Calculated properties

| Formula | Space group | Theory | Formation energy from the elements [eV atom⁻¹] |
|---|---|---|---|
| ScZrN2 | P4/mmm | PBEsol | -2.1 |